First-principles data

Formula; Symmetry; Case; Functional; Remark; Result
RbTlCuAuI4; C2; -0.5% uniaxial strain along [100]; DFT (r2SCAN); -; "ΔE vs. the undeformed cell 0.068 meV per atom; tension-positive uniaxial stress -0.106 GPa"
double perovskite Ba2ScSbO6; -; +2.25% biaxial strain in the (001) plane, other dimensions held; optB88-vdW; -; "ΔE vs. the undeformed cell 13.74 meV per atom; average in-plane stress (tensile positive) 6.440 GPa"
CaMg3Se4; Cm; -2.4% uniaxial strain along [010]; r2SCAN+D3(BJ); -; "ΔE vs. the undeformed cell 1.992 meV per atom; tension-positive uniaxial stress -0.975 GPa"
FeCoNi2; P4/mmm; -2% biaxial strain in the (001) plane; MEAM (force field); -; "ΔE vs. the undeformed cell 8.763 meV per atom; average in-plane stress (tensile positive) -6.371 GPa"
A15 Nb3Ge; -; +0.75% uniaxial strain along [110]; r2SCAN+SOC; doubtful; ΔE vs. the undeformed cell -0.228 meV per atom
ScAuO2; R-3m; +2% biaxial strain in the (0001) plane; DFT (r2SCAN); -; "ΔE vs. the undeformed cell 6.827 meV per atom; average in-plane stress (tensile positive) 4.117 GPa"
InB3N4; Cm; -0.5% biaxial strain in the (001) plane; DFT-PBEsol; -; "ΔE vs. the undeformed cell 0.791 meV per atom; average in-plane stress (tensile positive) -2.661 GPa"
2H-MoTe2; P63/mmc; +1% uniaxial strain along [11-20]; rev-vdW-DF2; -; "ΔE vs. the undeformed cell 0.833 meV per atom; tension-positive uniaxial stress 1.082 GPa"
Al4PAs2Sb; R3m; +2% uniaxial strain along [0001]; GFN1-xTB (tight binding); -; "ΔE vs. the undeformed cell 2.795 meV per atom; tension-positive uniaxial stress 2.030 GPa"
defect zincblende Si3P4; -; +1.5% biaxial strain in the (110) plane, other dimensions held; MACE-MPA-0+D3(BJ) (machine-learned potential); -; "ΔE vs. the undeformed cell 5.132 meV per atom; average in-plane stress (tensile positive) 2.870 GPa"
rock-salt ZrN; Fm-3m; +1.2% uniaxial strain along [001]; PET-OMat-S (machine-learned potential); -; "ΔE vs. the undeformed cell 2.209 meV per atom; tension-positive uniaxial stress 4.794 GPa"
ScZn2SbO6; R3; +2.4% uniaxial strain along [0001]; DFT (r2SCAN); -; "ΔE vs. the undeformed cell 4.068 meV per atom; tension-positive uniaxial stress 4.935 GPa"
Janus SnSSe; P3m1; +3% uniaxial strain along [11-20]; PET-OMAD-S+D3(BJ) (machine-learned potential); doubtful: it relaxed to a cell whose proportions differ from the given one's by over 8%; "ΔE vs. the undeformed cell 5.380 meV per atom; tension-positive uniaxial stress 2.526 GPa"
HfTaNbC2; Imm2; -2% biaxial strain in the (001) plane; MACE-MPA-0 (machine-learned potential); -; "ΔE vs. the undeformed cell 16.57 meV per atom; average in-plane stress (tensile positive) -10.07 GPa"
SrHfV2O8; C2/m; -0.75% uniaxial strain along [001]; PET-OMat-S (machine-learned potential); -; "ΔE vs. the undeformed cell 0.217 meV per atom; tension-positive uniaxial stress -0.573 GPa"
KTlPb2Cl6; R3; +3% biaxial strain in the (10-10) plane; DFT-PBEsol; -; "ΔE vs. the undeformed cell 3.679 meV per atom; average in-plane stress (tensile positive) 0.617 GPa"
Sn5SSe3Te; R3m; -0.75% uniaxial strain along [0001]; SevenNet-l3i5 (machine-learned potential); -; "ΔE vs. the undeformed cell 0.071 meV per atom; tension-positive uniaxial stress -0.157 GPa"
MgAl2TiO6; R3; -1.2% uniaxial strain along [0001]; rigid-ion Morse (force field); -; "ΔE vs. the undeformed cell 1.407 meV per atom; tension-positive uniaxial stress -3.999 GPa"
ZnCd4SSe4; Imm2; +1.5% shear strain between [100] and [010]; Stillinger-Weber (force field); -; "ΔE vs. the undeformed cell 0.496 meV per atom; stress in shear 0.407 GPa"
Cs4TlCl5; I4; +1.2% uniaxial strain along [100]; r2SCAN+SOC; -; "ΔE vs. the undeformed cell 0.345 meV per atom; tension-positive uniaxial stress 0.225 GPa"
Ga2AlBP4; Amm2; -1.5% uniaxial strain along [010]; r2SCAN+D4; -; "ΔE vs. the undeformed cell 2.324 meV per atom; tension-positive uniaxial stress -2.791 GPa"
ferroelectric LiNbO3; R3c; -0.5% biaxial strain in the (0001) plane; PET-OMat-S+D3(BJ) (machine-learned potential); -; "ΔE vs. the undeformed cell 0.324 meV per atom; average in-plane stress (tensile positive) -1.045 GPa"
In3Al2PSb4; R3m; +3% biaxial strain in the (0001) plane, other dimensions held; PET-OMat-S (machine-learned potential); -; "ΔE vs. the undeformed cell 17.70 meV per atom; average in-plane stress (tensile positive) 2.748 GPa"
La6LuScO2; Fm-3m; +0.5% biaxial strain in the (001) plane; MACE-MPA-0 (machine-learned potential); -; "ΔE vs. the undeformed cell 0.333 meV per atom; average in-plane stress (tensile positive) 0.388 GPa"